Simulation summary

* Hf3Nb3Sb2 (R32): r2SCAN+rVV10 shear modulus μ 44 GPa, Young's modulus 120 GPa
* cubic Cu2O(SeO3): r2SCAN+U shear modulus μ 28 GPa, Young's modulus 75 GPa